## Sr4Mg4GaSn3 in Pm, No. 6
HSE06 hybrid DFT results
remark: doubtful: it includes the strain energy of another functional's geometry
energy of mixing from SrMgSn and SrMgGa in the Pnma structure: 4.133 meV/atom